First-principles data

pristine Mo(110), C atom (bonded to O and Co, and to 3 Mo of the surface; one of 2 alike) of intact adsorbed Co(CO)3(NO), at a coverage of 0.89/nm²
functional: PBEsol ΔSCF on r2SCAN+rVV10 geometries
remark: its lab check passed, but had no case like this
E_B(C 1s) (E_F = 0, calibrated to one experimental line): 284.99 eV